Calculated properties

compound	space group	functional	remark	result
ScRu2Be2	P4/mbm	r²SCAN	-	total magnetic moment per atom 0.00 μB/atom
MgPt6Zn8	R-3	r²SCAN	-	color coordinate L* 81; CIELAB red-green coordinate a* 6; CIELAB b* 1; CIELAB chroma C* 6
CsRb₂RuCl₆	R3̄m	r²SCAN+rVV10	-	formation energy per atom -1.71 eV/atom
ScRhSn	P-62m	r²SCAN	-	reflection dip wavelength λ_dip 440 nm; reflectivity at the bottom of the spectral dip 46 %
Nb₂Fe₃Si	P6₃/mmc	r²SCAN	metallic, and in good metals electrons carry most of the heat	B/G 1.64; longitudinal elastic wave velocity (vl) 6.41 km/s; shear wave velocity 3.72 km/s; Debye sound velocity vD 4.13 km/s; Debye characteristic temperature 517 K; minimum lattice thermal conductivity 1.4 W m-1 K-1
NiGeTe₄	P2/m	r²SCAN+rVV10	-	DOS-weighted average of E − EF over occupied Te 5s states -11.35 eV; n(Te 5p) per atom summed over filled states 4.1; DOS-weighted average of E − EF over occupied Te 5p states -3.04 eV
NaLi₃(NO₃)₄	R32	r²SCAN + spin-orbit coupling	-	valence-band spin splitting Δv 0.00 meV; energy separation of the spin-split conduction bands 0.00 meV
Zr₅Ga₃O	P6₃/mcm	r²SCAN	-	unscreened free-electron (Drude) plasma energy 2.42 eV; smallest principal Drude plasma energy ħω_p 2.13 eV; lowest plasmon energy 16.26 eV; solar absorptance at zero transmittance 48 %; visible light transmittance of a 10 nm film 25 %; hyperbolic bandwidth 0.00 eV
NiPd₃	I4/mmm	r²SCAN	-	formation energy per atom 0.02 eV/atom
La₈GaAl₂	C2/m	r²SCAN	-	hyperbolic bandwidth 0.00 eV; absorptive part ε2 of the interband dielectric function averaged from 800 to 2500 nm 50
EuIn₂P₂	P6₃/mmc	r²SCAN+rVV10	-	resistivity–mean free path product along the worst axis 842 ×10⁻¹⁶ Ω m²; spin polarization of the current 100 %
Ta₃AsP₆O₂₄	R3	r²SCAN	-	mean Bader atomic volume of tantalum 8.9 Å^3; mean Bader atomic volume of arsenic 11.0 Å^3; mean Bader atomic volume of phosphorus 2.8 Å^3; mean Bader atomic volume of oxygen 16.4 Å^3